Computed values

| crystal | symmetry | system | method | work function [eV] |
|---|---|---|---|---|
| intermetallic SrAgIn2(11-20) surface | No. 166 | slab thickness = 7.0 Å | LDA | 3.83 |
| YRhPdIn | F-43m | (110) surface, 9.4 Å film | BLYP | 3.30 |